DFT results

a-InGaZnO4 model prepared by cooling at 270 K/ps, In atom (neighbours O at 2.03, 2.18, 2.19, 2.20, 2.23 and 2.28 Å; nearest metal Ga at 3.11 Å; 4.41 Å from the defect) at an O vacancy holding one H (charge 0; as H on metal; the missing O was bonded to 2 In and 1 Ga; nearest metals In at 2.0 Å, Zn at 2.2 Å, Zn at 2.6 Å, Zn at 2.7 Å and Ga at 2.9 Å) by r²SCAN (remark: not checked against measurements; a learned potential made the glass; it may ionize in a larger cell; this method's Ga and In couplings were 30 to 70% too small in two measured radicals; the isotropic part lacks core polarization) -> isotropic hyperfine constant A_iso of ¹¹⁵In 119 MHz, principal value of A(¹¹⁵In) with the smallest magnitude 116 MHz, intermediate-magnitude principal value of the ¹¹⁵In hyperfine tensor 116 MHz, ¹¹⁵In hyperfine coupling tensor principal component (largest in magnitude) 124 MHz